According to r2SCAN+U, cesium rubidium neptunium bromide (CsRbNpBr6) [#163] has an energy above hull of 50 meV/atom and a density of 3.92 g/cm³.